First-principles data

* anatase (TiO₂), relaxed from C2/c: WC energy relative to the anatase structure 0.000 meV/atom
* fluorite-type SiO₂: BKS (force field) energy relative to the anatase structure 896.8 meV/atom